Calculated properties

the gas-phase dissociative ionization e⁻ + Sb(SH)3 → Sb(SH)2 + SH⁺ + 2 e⁻ | CCSD(T)//ωB97X-D3(BJ) (remark: not checked against measurements) | thermochemical onset at 0 K 12.86 eV
gas-phase dissociative electron attachment e⁻ + HfCl4(NMe3) → HfCl4⁻ + NMe3 | B2GP-PLYP-D3(BJ)//ωB97X-D3(BJ) (remark: not checked against measurements) | thermochemical onset at 0 K 0.12 eV
the gas-phase dissociative electron attachment e⁻ + Ir(EtCp)(CO)2 → Ir(EtCp)(CO)⁻ + CO | B2GP-PLYP-D3(BJ)//ωB97X-D3(BJ) (remark: not checked against measurements) | thermochemical onset at 0 K 1.43 eV
gas-phase dissociative electron attachment e⁻ + MoF5(NHMe) → MoF5⁻ + NHMe | ωB97M-V//ωB97X-D3(BJ) (remark: not checked against measurements; far from the other functionals) | thermochemical onset at 0 K -1.37 eV
gas-phase dissociative ionization e⁻ + HfCl2(OEt) → HfCl(OEt) + Cl⁺ + 2 e⁻ | B2GP-PLYP-D3(BJ)//ωB97X-D3(BJ) (remark: not checked against measurements; the spin-orbit correction may lower a closed shell slightly too much) | thermochemical onset at 0 K 17.99 eV
gas-phase dissociative ionization e⁻ + Co(EtCp)2 → Co(EtCp)⁺ + EtCp + 2 e⁻ | PBE0-D3(BJ)//ωB97X-D3(BJ) (remark: not checked against measurements) | thermochemical onset at 0 K 10.01 eV
gas-phase DEA reaction CF₃CH=CHF + e⁻ → CF₃CHCF + H⁻, parent molecule: (E)-1,3,3,3-tetrafluoropropene | ωB97M-V//ωB97X-D3(BJ) (remark: not checked against measurements) | thermochemical onset at 0 K 4.11 eV
Br⁻ production by DEA to gas-phase IrClBr₃ with IrClBr₂ as the neutral fragment | B2GP-PLYP-D3(BJ)//ωB97X-D3(BJ) (remark: not checked against measurements; a ground state's spin is unsure) | thermochemical onset at 0 K -1.27 eV
the gas-phase dissociative ionization e⁻ + TeI2 → TeI + I⁺ + 2 e⁻ | r2SCAN-D4//ωB97X-D3(BJ) (remark: not checked against measurements) | thermochemical onset at 0 K 11.89 eV
the gas-phase dissociative ionization e⁻ + HfF(NH3) → Hf(NH3) + F⁺ + 2 e⁻ | CCSD(T)//ωB97X-D3(BJ) (remark: not checked against measurements) | thermochemical onset at 0 K 24.55 eV
gas-phase dissociative electron attachment e⁻ + O2 → O⁻ + O, parent molecule: oxygen | CCSD(T)//ωB97X-D3(BJ) (remark: not checked against measurements) | thermochemical onset at 0 K 3.61 eV
gas-phase reaction e + Ni(CO) → Ni⁺ + CO + 2e | CCSD(T)//ωB97X-D3(BJ) (remark: not checked against measurements; a large triples correction) | thermochemical onset at 0 K 9.60 eV
ion-pair production in the gas phase (e + AlH₂(NH₃) → AlH(NH₃)⁺ + H⁻ + e) | CCSD(T)//ωB97X-D3(BJ) (remark: not checked against measurements) | thermochemical onset at 0 K 8.37 eV
the gas-phase dissociative electron attachment e⁻ + P(CF3)2 → P(CF3)⁻ + CF3 | B2GP-PLYP-D3(BJ)//ωB97X-D3(BJ) (remark: not checked against measurements) | thermochemical onset at 0 K 0.90 eV
gas-phase dissociative electron attachment e⁻ + Me2O → OCH3 + CH3⁻, parent molecule: dimethyl ether | ωB97M-V//ωB97X-D3(BJ) (remark: not checked against measurements) | thermochemical onset at 0 K 3.43 eV
CO⁺ + Au⁻ ion-pair channel in gas-phase electron–Au(CO) collisions | PBE0-D3(BJ)//ωB97X-D3(BJ) (remark: not checked against measurements) | thermochemical onset at 0 K 12.68 eV
gas-phase dissociative ionization e⁻ + Nb(NtBu)Cl2 → NbCl2⁺ + NtBu + 2 e⁻ | ωB97M-V//ωB97X-D3(BJ) (remark: not checked against measurements) | thermochemical onset at 0 K 13.28 eV
gas-phase dissociative electron attachment e⁻ + AlMe2F → AlMe2 + F⁻ | B2GP-PLYP-D3(BJ)//ωB97X-D3(BJ) (remark: not checked against measurements) | thermochemical onset at 0 K 3.53 eV
the gas-phase dissociative electron attachment e⁻ + AlH2(PH3) → AlH2⁻ + PH3 | PBE0-D3(BJ)//ωB97X-D3(BJ) (remark: not checked against measurements) | thermochemical onset at 0 K -0.31 eV
gas-phase electron-impact dissociative ionization HfH₂Cl + e⁻ → Cl⁺ + HfH₂ + 2e⁻ | B2GP-PLYP-D3(BJ)//ωB97X-D3(BJ) (remark: not checked against measurements) | thermochemical onset at 0 K 18.41 eV
dissociative electron attachment to gas-phase GeH₂F yielding GeH₂⁻ + F | PBE0-D3(BJ)//ωB97X-D3(BJ) (remark: not checked against measurements) | thermochemical onset at 0 K 3.04 eV
dissociative electron attachment to gas-phase WOCl yielding WO⁻ + Cl | PBE0-D3(BJ)//ωB97X-D3(BJ) (remark: not checked against measurements) | thermochemical onset at 0 K 3.66 eV
dissociative electron attachment to gas-phase MoF₃Cl yielding MoF₂Cl⁻ + F | r2SCAN-D4//ωB97X-D3(BJ) (remark: not checked against measurements) | thermochemical onset at 0 K 3.18 eV
gas-phase dissociative electron attachment e⁻ + TaCl4(NHMe) → TaCl3(NHMe)⁻ + Cl | r2SCAN-D4//ωB97X-D3(BJ) (remark: not checked against measurements; a ground state's spin is unsure) | thermochemical onset at 0 K 2.81 eV